formula, system, method, remark, equilibrium charge state for E_F = E_VBM of 4H-SiC [e], equilibrium defect charge with E_F aligned to the bottom of the conduction band of 4H-SiC [e]
H_i near the interface of nitrided SiO₂ with polar-face 4H-SiC, "1.0 Å into the 4H-SiC from interface 1, the Si face, (0001), of 4H-SiC against nitrided SiO2, bonded to 1 C + 1 Si at charge +1, bonded to 2 Si at charge -1", TASK, one site in one model; shallow levels aren't counted; its depth differs with its charge, 1, -1